Simulation summary

When an In atom (bonded to 6 O; 2.67 Å from the defect) at an O vacancy holding two H (charge 0; as two H on metals; the missing O was bonded to 2 In, 1 Ga and 1 Zn; nearest metals Ga at 1.8 Å, In at 2.2 Å, In at 2.3 Å, Zn at 2.3 Å and In at 3.6 Å) in amorphous InGaZnO4 (cooled at 270 K/ps) is calculated with HSE06 on r²SCAN geometries (remark: such values missed their lab check, which had only other elements; a learned potential made the glass), the quadrupole coupling C_Q of ¹¹⁵In is -398 MHz. When an In atom (bonded to 6 O; 2.79 Å from the defect) at interstitial H (charge -1; as a hydroxyl; nearest metals Ga at 2.4 Å, Zn at 2.6 Å, In at 2.8 Å, In at 2.9 Å and Ga at 3.2 Å) in amorphous InGaZnO_x (In/Ga/Zn molar ratio 1/4/1) is calculated with HSE06 on r²SCAN geometries (remark: such values missed their lab check, which had only other elements; a learned potential made the glass; metals trap two of the electrons, and in HSE06 such forms are almost never as stable as charge +1; the sign means little, as η is near 1), the quadrupole coupling C_Q of ¹¹⁵In is 135 MHz. We ran r²SCAN on an In atom (bonded to 6 O; 2.93 Å from the defect) at an O vacancy holding two H (charge +2; as one H on metal and a hydroxyl; the missing O was bonded to 3 In and 1 Ga; nearest metals In at 2.2 Å, In at 2.2 Å, In at 2.3 Å, Ga at 2.4 Å and In at 3.1 Å) in amorphous In-Ga-Zn oxide (In:Ga:Zn = 4:1:1) (remark: such values missed their lab check, which had only other elements; a learned potential made the glass) and found that its quadrupole coupling C_Q of ¹¹⁵In is 219 MHz and its field-gradient asymmetry η is 0.81. We ran r²SCAN on an In atom (bonded to 4 O; 3.65 Å from the defect) at an O vacancy (charge +2; the missing O was bonded to 1 Ga and 3 Zn; nearest metals Ga at 1.8 Å, Zn at 2.0 Å, Zn at 2.2 Å, Zn at 2.7 Å and In at 3.6 Å) in amorphous InGaZnO_x (In/Ga/Zn molar ratio 2/1/2) (remark: such values missed their lab check, which had only other elements; a learned potential made the glass) and found that its quadrupole coupling C_Q of ¹¹⁵In is -178 MHz and its field-gradient asymmetry η is 0.11. When an In atom (with a share of the trapped electrons; neighbours O at 2.15, 2.19, 2.20 and 2.20 Å; nearest metal Ga at 2.57 Å; 2.91 Å from the defect) at interstitial H (charge -1; as a hydroxyl; nearest metals Ga at 2.3 Å, In at 2.7 Å, Ga at 2.9 Å, In at 2.9 Å and Ga at 2.9 Å) in amorphous InGaZnO_x (In/Ga/Zn molar ratio 2/2/1) is calculated with r²SCAN (remark: such values missed their lab check, which had only other elements; a learned potential made the glass; metals trap two of the electrons, and in HSE06 such forms are almost never as stable as charge +1), the quadrupole coupling C_Q of ¹¹⁵In is 239 MHz and the field-gradient asymmetry η is 0.75. We ran LAK on r²SCAN geometries on an In atom (bonded to 6 O; 3.40 Å from the defect) at interstitial H (charge -1; as H on metal; nearest metals In at 1.7 Å, Ga at 2.3 Å, In at 3.0 Å, Ga at 3.2 Å and Ga at 3.2 Å) in In-Ga-O in the amorphous phase (In:Ga at. ratio 3:1) (remark: such values missed their lab check, which had only other elements; a learned potential made the glass; the structure isn't a minimum in HSE06; usually not the lowest form at this charge; includes a lasting rearrangement of the glass) and found that its quadrupole coupling C_Q of ¹¹⁵In is 146 MHz. We ran LAK on r²SCAN geometries on an In atom (bonded to 6 O; 2.61 Å from the defect) at interstitial H (charge +1; as a hydroxyl; nearest metals In at 2.6 Å, Ga at 2.6 Å, In at 2.6 Å, Ga at 2.6 Å and In at 2.9 Å) in amorphous InGaZnO_x (In/Ga/Zn molar ratio 2/1/1) (remark: such values missed their lab check, which had only other elements; a learned potential made the glass; includes a lasting rearrangement of the glass) and found that its quadrupole coupling C_Q of ¹¹⁵In is -107 MHz. When an In atom (bonded to 5 O; 3.84 Å from the defect) at an O vacancy holding one H (charge -1; as H on metal; the missing O was bonded to 3 In and 1 Zn; nearest metals In at 1.8 Å, In at 2.0 Å, Zn at 2.1 Å, In at 3.2 Å and In at 3.4 Å) in In-Zn-O in the amorphous phase (In:Zn at. ratio 2:1) is calculated with LAK on r²SCAN geometries (remark: such values missed their lab check, which had only other elements; a learned potential made the glass; it may ionize in a larger cell; metals trap two of the electrons, and in HSE06 such forms are almost never as stable as charge +1; includes a lasting rearrangement of the glass), the quadrupole coupling C_Q of ¹¹⁵In is 165 MHz. We ran HSE06 on r²SCAN geometries on an In atom (bonded to 6 O at 2.12 to 2.33 Å) in amorphous InGaZnO_x (In/Ga/Zn molar ratio 10/1/1) (quenched structure 3, no defects) (remark: such values missed their lab check, which had only other elements; a learned potential made the glass) and found that its quadrupole coupling C_Q of ¹¹⁵In is 165 MHz. When an In atom (bonded to 5 O; 2.85 Å from the defect) at interstitial H (charge +1; as a hydroxyl; nearest metals Zn at 2.3 Å, In at 2.7 Å, Zn at 2.7 Å, Zn at 2.8 Å and In at 2.8 Å) in In-Zn-O in the amorphous phase (In:Zn at. ratio 1:3) is calculated with r²SCAN (remark: such values missed their lab check, which had only other elements; a learned potential made the glass), the quadrupole coupling C_Q of ¹¹⁵In is -186 MHz and the field-gradient asymmetry η is 0.26. When an In atom (bonded to 6 O; 3.26 Å from the defect) at interstitial H (charge -1; as H on metal; nearest metals Ga at 1.8 Å, In at 1.8 Å, Zn at 2.9 Å, In at 3.0 Å and In at 3.3 Å) in amorphous InGaZnO_x (In/Ga/Zn molar ratio 3/1/2) is calculated with HSE06 on r²SCAN geometries (remark: such values missed their lab check, which had only other elements; a learned potential made the glass; usually not the lowest form at this charge; the sign means little, as η is near 1), the quadrupole coupling C_Q of ¹¹⁵In is 354 MHz. We ran r²SCAN on an In atom (bonded to 5 O at 2.05 to 2.23 Å) in amorphous InGaZnO_x (In/Ga/Zn molar ratio 5/1/3) (quenched structure 3, no defects) (remark: such values missed their lab check, which had only other elements; a learned potential made the glass) and found that its quadrupole coupling C_Q of ¹¹⁵In is -163 MHz and its field-gradient asymmetry η is 0.71.